With optB88-vdW//rev-vdW-DF2, we obtain for RuCl4* → RuCl3* + Cl* on Ru(0001) precovered with 5.9 Cl/nm² (1.02 nm² cell) (remark: the same calculation in rev-vdW-DF2 missed its lab check on clean surfaces' barriers; the barrier may be too high, as the path starts above the reactants' lowest state; any barrier to entering the layer is left out; only an estimate, as no saddle converged) an ETS − E(gas-phase reactant) of -2.40 eV.

Calculations on an O atom (neighbours Ga at 1.87 Å (which has 4 O), Ga at 1.89 Å (5 O), Ga at 1.99 Å (5 O)) in amorphous oxide of In and Ga in the atomic ratio 1:5 (defect-free, quenched sample 5) with LAK ΔSCF on r2SCAN geometries (remark: not checked against measurements; a learned potential made the glass) yield a ΔEB(O 1s) with respect to the pristine-film O average of -0.11 eV.

With PBEsol on HSE06 geometries, we obtain for a Mo interstitial defect (Mo_{i}) in α-Al2O3 (R-3c, no. 167) (charge +2, spin 1, about S6 symmetry, nucleus: O with 4 Al at 1.87 to 1.97 Å, 4.25 Å from the atom with the most spin, mean of 6 alike) an isotropic part of the ¹⁷O hyperfine tensor of -0.60 MHz, a ¹⁷O anisotropic hfi parameter (A∥ − a)/2 of -0.26 MHz, a nuclear quadrupole coupling constant of ¹⁷O of 2.12 MHz and an integrated spin magnetization in the atom's Voronoi volume of 0.002 electrons.

With ωB97M-V/SMD//B3LYP-D4, we obtain for Si-O bond breaking by acid hydrolysis (H3O⁺, aqueous) in the Si(OSiH3)2F-OSiH3 cluster model of SiO2 (3 further explicit waters, etchant at 1 mol/L, associative path) (remark: this method missed its lab check; probably too high, as the hydronium must stay beside the bond) an E_elec(TS3, Si–O cleavage) − ΣE_elec(isolated reactants) of 2.8 kJ/mol and an electronic energy ΔE of the product complex referenced to the free reactants of -18.4 kJ/mol.

Calculations on Br at the Cu(111)/TiN(111) coincidence interface with N-terminated TiN (substituting on the most open Cu site, one solute atom per 0.66 nm², matched at 4:3 surface cells, rotated by 30°, TiN strained by -2.4% and -2.4%) with r2SCAN (remark: not checked against measurements; an idealized interface, with no sites tried inside the TiN) yield a segregation energy relative to a substitutional site in bulk Cu (negative = favorable segregation) of 0.33 eV.

With HSE06 on r2SCAN geometries, we obtain for a Zn atom (bonded to 4 O; to 3 O without the defect; 3.86 Å from the defect) at an O vacancy holding one H (charge -1; as H on metal; the missing O was bonded to 3 Ga; nearest metals Ga at 1.5 Å, Ga at 1.5 Å, Ga at 1.8 Å, Ga at 3.3 Å and Ga at 3.5 Å) in amorphous oxide of Ga and Zn in the atomic ratio 5:1 (remark: such values missed their lab check; a learned potential made the glass; metals trap two of the electrons) a C_Q(⁶⁷Zn) of 30.4 MHz.

With rev-vdW-DF2, we obtain for the band of the O-H stretch of weakly hydrogen-bonded OH bonded to Ga (one mode per cell) at the reacting site before the step O-GaMe2* + H2O → O-GaMe(OH)* + CH4 (earlier: GaMe3 binds at O-H and loses Me as CH4) on amorphous InGaZnO4 with a surface OH density of 6.9 nm⁻² (1.2 nm² cell) (remark: one small patch, and a learned potential made the glass) a mean length of the bonds involved in the stretch of 0.974 Å.

With HSE06 on r2SCAN+rVV10 geometries, we obtain for Hf0.5Zr0.5O2 in space group Pca2₁ (No. 29) ((011) film at 0% biaxial strain, one quasi-random Hf16Zr16O64 cell, uniform polarization reversal with oxygen crossing the cation planes, through Pbcm) (remark: not checked against measurements) an energy barrier for polarization reversal of 183.1 meV per formula unit.

With r2SCAN, we obtain for As migration by the interstitial mechanism in zinc-blende ZnS (F-43m) (path: the lowest for long-range travel, charge -1) (remark: a rival form or path lies close; not checked against measurements) a lowest eigenvalue of the saddle-point elastic dipole tensor relative to the orientation-averaged ground state (positive for lattice expansion) of -7.3 eV, a middle principal value of the elastic dipole difference between the transition state and the orientational average of the ground state, positive for expansion of -0.9 eV and a largest principal value of the saddle-point elastic dipole tensor relative to the orientationally averaged ground-state dipole tensor (positive for lattice expansion) of 3.2 eV.

With DLPNO-CCSD(T)/CBS//B3LYP-D4 plus ωB97M-V/SMD solvation, we obtain for aqueous F⁻ attack on the Si-H bond of Si(SiH3)F2-H, a cluster model of silicon, in the presence of NH4⁺ (3 further explicit waters, etchant at 1 mol/L, its parts already together, associative path) (remark: this method missed its lab check) a Gibbs energy of activation at 25 °C taken as the largest increase from the reactants or any preceding minimum on or off the reaction path of 99.1 kJ/mol and a log10 of the Eyring rate constant per bond (s⁻¹) at 25 °C and 1 M preassociated etchant of -4.6.

Calculations on the recoil ejection of F from the surface of F-modified Cl-Si(111) (originally one Cl on each top Si, 7.8 F/nm² in place of Cl) (kick along the outward normal to the F atom, which has 1 F-Si bond to the surface and is outermost, 1.15 nm² cell at 0 K, one trajectory after a recoil of 6.741 eV) with r2SCAN molecular dynamics yield a maximum restoring force F_max on F of 4.35 eV/Å, a displacement of F along the outward surface normal at the maximum restoring force of 0.45 Å, a zenith angle of the direction of travel as the ejected F clears the surface of 0 degrees, a surface-parallel component of the F kinetic energy at escape of 0.00 eV, a kinetic energy of the substrate when F clears the surface of 0.27 eV and a maximum displacement magnitude among slab atoms when the F recoil has just cleared the surface of 0.56 Å.

Calculations on Ga-site Ir (Ir_{Ga}) in cubic GaAs (charge +1, spin 1/2, about C3v symmetry, nucleus: Ga with 4 As at 2.45 to 2.46 Å, 8.07 Å from the atom with the most spin, mean of 3 alike) with HSE06 (remark: sensitive to the k-mesh; rough, as it's sensitive to the k-mesh; the isotropic part lacks core polarization) yield a gallium-69 hyperfine parameter along the principal axis of weakest coupling of 22.6 MHz, a ⁶⁹Ga A-tensor eigenvalue of intermediate magnitude of 22.9 MHz and a largest-magnitude principal value of the ⁶⁹Ga hyperfine tensor of 25.8 MHz.